Calculated properties

1. KGe3AsS5 in P1: r2SCAN+rVV10 calculated density 3.38 g/cm3, cohesive energy per atom 3.67 eV per atom
2. Ac4NiMn3O12 in R-3c: r2SCAN+U calculated density 8.88 g/cm3, energy relative to the most stable decomposition products 1 meV atom⁻¹, total DOS at the Fermi energy 0.07 per eV per atom
3. Y(BH4)Br2 in I222: r2SCAN+rVV10 calculated density 3.29 g/cm3, cohesive energy per atom 3.78 eV per atom
4. Li3ScCu3Al2 in P3m1: DFT-PBE calculated density 3.84 g/cm3, energy relative to the most stable decomposition products 17 meV atom⁻¹, cohesive energy per atom 3.19 eV per atom, total DOS at the Fermi energy 0.25 per eV per atom
5. strontium-intercalated graphite (SrC6): DFT-r2SCAN calculated density 3.32 g/cm3, energy relative to the most stable decomposition products -20 meV atom⁻¹, cohesive energy per atom 6.86 eV per atom, total DOS at the Fermi energy 0.23 per eV per atom
6. ScPdCuAu in P4/nmm: DFT-r2SCAN calculated density 10.66 g/cm3, energy relative to the most stable decomposition products 89 meV atom⁻¹, cohesive energy per atom 4.45 eV per atom, total DOS at the Fermi energy 0.26 per eV per atom
7. cubic FeV2O4: DFT-PBE calculated density 4.95 g/cm3, energy relative to the most stable decomposition products 103 meV atom⁻¹, cohesive energy per atom 5.93 eV per atom, total DOS at the Fermi energy 1.00 per eV per atom; vs experiment: density = 4.89 g/cm³ (spinel, X-ray density)
8. C3H6S3 in Pmn2_1: r2SCAN+D4 calculated density 1.68 g/cm3, energy relative to the most stable decomposition products 106 meV atom⁻¹
9. Ba2PtTiSe6 in P-3m1: r2SCAN+rVV10 calculated density 6.33 g/cm3, energy relative to the most stable decomposition products 59 meV atom⁻¹, cohesive energy per atom 4.62 eV per atom
10. La6Mg7Ag5 in P-62m: DFT-PBE calculated density 5.29 g/cm3, energy relative to the most stable decomposition products 16 meV atom⁻¹, cohesive energy per atom 2.94 eV per atom, total DOS at the Fermi energy 1.08 per eV per atom
11. CaGeSe2 in R-3m: DFT-r2SCAN calculated density 4.57 g/cm3, energy relative to the most stable decomposition products 119 meV atom⁻¹, cohesive energy per atom 3.92 eV per atom
12. MgCoSi in Cmcm: DFT-r2SCAN calculated density 4.71 g/cm3, total DOS at the Fermi energy 0.51 per eV per atom